Calculated properties

* wurtzite AlN (P63mc), Cd on Al's site, charge 0, spin 1/2, about C3v symmetry, nucleus: Al with 4 N at 1.87 to 1.90 Å, 1.9 Å from the atom with the most spin, mean of 3 alike: DD-PBE0 on HSE06 geometries ²⁷Al C_Q 5.05 MHz, spin-up minus spin-down electron count in the atom's Voronoi cell -0.003 electrons